* rhombohedral BeCd$_{6}$Se$_{7}$ (R3): PET-OMAD-S+D3(BJ) (machine-learned potential) elastic constant C44 14.78 GPa, Poisson's ratio (Hill average) 0.365, longitudinal speed of sound in a polycrystal 3.752 km/s, transverse speed of sound in a polycrystal 1.728 km/s, elastic Debye temperature 197.5 K
* Mg3Hg2Te5 (I-4m2): PET-MAD-S 1.6 (machine-learned potential) elastic constant C44 17.71 GPa, Poisson's ratio (Hill average) 0.359, longitudinal speed of sound in a polycrystal 3.101 km/s, transverse speed of sound in a polycrystal 1.453 km/s, elastic Debye temperature 149.7 K
* rhombohedral PbSi$_{6}$CGe$_{6}$ (R3m): MACE-MPA-0 (machine-learned potential) elastic constant C44 26.88 GPa, Poisson's ratio (Hill average) 0.306, longitudinal speed of sound in a polycrystal 4.978 km/s, transverse speed of sound in a polycrystal 2.631 km/s, elastic Debye temperature 315.7 K
* In4Al3P2As5 (R3m): PET-MAD-S 1.6 (machine-learned potential) elastic constant C44 28.22 GPa, Poisson's ratio (Hill average) 0.286, Vickers hardness (empirical estimate) 4.794 GPa, longitudinal speed of sound in a polycrystal 4.807 km/s, transverse speed of sound in a polycrystal 2.630 km/s, elastic Debye temperature 297.6 K
* GdAgS2 (R-3m): MACE-MPA-0 (machine-learned potential) elastic constant C44 7.94 GPa, Poisson's ratio (Hill average) 0.376, longitudinal speed of sound in a polycrystal 3.644 km/s, transverse speed of sound in a polycrystal 1.623 km/s, elastic Debye temperature 194.6 K
* CrPt4PdP (P4/mmm): PET-OMat-S (machine-learned potential) elastic constant C44 50.31 GPa, Poisson's ratio (Hill average) 0.351, longitudinal speed of sound in a polycrystal 4.203 km/s, transverse speed of sound in a polycrystal 2.014 km/s, elastic Debye temperature 271.8 K
* tetragonal SrY$_{2}$H$_{8}$ (P4/mmm): r²SCAN elastic constant C44 24.24 GPa, Poisson's ratio (Hill average) 0.226, longitudinal speed of sound in a polycrystal 5.406 km/s, transverse speed of sound in a polycrystal 3.216 km/s, elastic Debye temperature 432.3 K
* tetragonal Zr$_{4}$MoN$_{4}$ (I4/m): PET-OMAD-S (machine-learned potential) elastic constant C44 102.2 GPa, Poisson's ratio (Hill average) 0.273, longitudinal speed of sound in a polycrystal 6.972 km/s, transverse speed of sound in a polycrystal 3.896 km/s, elastic Debye temperature 557.2 K
* trigonal InAlPBi (P3m1): PET-OMat-S (machine-learned potential) elastic constant C44 14.46 GPa, Poisson's ratio (Hill average) 0.356, longitudinal speed of sound in a polycrystal 3.270 km/s, transverse speed of sound in a polycrystal 1.545 km/s, elastic Debye temperature 168.5 K
* tetragonal LaMnIn$_{5}$ (P4/mmm): PET-OMat-S (machine-learned potential) elastic constant C44 29.48 GPa, Poisson's ratio (Hill average) 0.281, longitudinal speed of sound in a polycrystal 3.482 km/s, transverse speed of sound in a polycrystal 1.921 km/s, elastic Debye temperature 216.8 K
* rhombohedral Ta$_{3}$Mo$_{5}$ (R32): MACE-MPA-0 (machine-learned potential) elastic constant C44 79.98 GPa, Poisson's ratio (Hill average) 0.376, longitudinal speed of sound in a polycrystal 4.457 km/s, transverse speed of sound in a polycrystal 1.984 km/s, elastic Debye temperature 260.6 K
* In2Al4N5P (P3m1): MACE-MPA-0 (machine-learned potential) elastic constant C44 39.90 GPa, Poisson's ratio (Hill average) 0.333, Vickers hardness (empirical estimate) 7.787 GPa, longitudinal speed of sound in a polycrystal 6.805 km/s, transverse speed of sound in a polycrystal 3.402 km/s, elastic Debye temperature 475.8 K